{"formula": "CrMn2O6", "sg": "P-31m", "xc": "r2SCAN+U", "permittivity at 633 nm (ε1)": 7.3, "permittivity at 633 nm (ε2)": 2.5}
{"formula": "BiTiSb", "sg": "Fmmm", "xc": "r2SCAN", "permittivity at 633 nm (ε1)": 9.4, "permittivity at 633 nm (ε2)": 31}
{"formula": "In2Au5Ba", "sg": "Immm", "xc": "r2SCAN", "permittivity at 633 nm (ε1)": -9.2, "permittivity at 633 nm (ε2)": 21}
{"formula": "Fe4YbGe2", "sg": "P42/mnm", "xc": "r2SCAN", "permittivity at 633 nm (ε1)": -3.0, "permittivity at 633 nm (ε2)": 15}
{"formula": "PtIrCoTi", "sg": "Pmmm", "xc": "r2SCAN", "permittivity at 633 nm (ε1)": 15, "permittivity at 633 nm (ε2)": 37}
{"formula": "Sn2NbZr3C2", "sg": "P3m1", "xc": "r2SCAN", "permittivity at 633 nm (ε1)": 4.4, "permittivity at 633 nm (ε2)": 16}
{"formula": "Sc2RuPdGa4", "sg": "Amm2", "xc": "r2SCAN", "permittivity at 633 nm (ε1)": -0.94, "permittivity at 633 nm (ε2)": 16}
{"formula": "Pd2PtB", "sg": "Imm2", "xc": "r2SCAN", "permittivity at 633 nm (ε1)": -7.9, "permittivity at 633 nm (ε2)": 18}
{"formula": "Ca2Co2Rh3B4", "sg": "Fmmm", "xc": "r2SCAN", "permittivity at 633 nm (ε1)": -0.12, "permittivity at 633 nm (ε2)": 18}
{"formula": "LuScNi4", "sg": "F-43m", "xc": "r2SCAN", "permittivity at 633 nm (ε1)": -17, "permittivity at 633 nm (ε2)": 27}
{"formula": "Fe5Ni2Ir", "sg": "I4/mmm", "xc": "r2SCAN", "permittivity at 633 nm (ε1)": -2.1, "permittivity at 633 nm (ε2)": 21}
{"formula": "Sn2Sc", "sg": "I41/amd", "xc": "r2SCAN", "permittivity at 633 nm (ε1)": -5.0, "permittivity at 633 nm (ε2)": 24}
{"formula": "ZnNiCaSi2", "sg": "I-4m2", "xc": "r2SCAN", "permittivity at 633 nm (ε1)": 6.3, "permittivity at 633 nm (ε2)": 9.0}
{"formula": "Pd3AuP8", "sg": "R-3", "xc": "r2SCAN", "permittivity at 633 nm (ε1)": 14, "permittivity at 633 nm (ε2)": 23}
{"formula": "Hf6NiSn2", "sg": "P-62m", "xc": "r2SCAN", "permittivity at 633 nm (ε1)": 0.27, "permittivity at 633 nm (ε2)": 20}
{"formula": "Mg3YCa2", "sg": "P4/mmm", "xc": "r2SCAN", "permittivity at 633 nm (ε1)": -5.4, "permittivity at 633 nm (ε2)": 10}